DFT results

Compound, Symmetry, Case, Theory, Result
Rh2Y, P63/mmc, (10-10) facet, DFT (r2SCAN), work function 3.21 eV
Ca3GeSn2Te6, P-3m1, -, HSE06+D3, volume 29.9 Å³/atom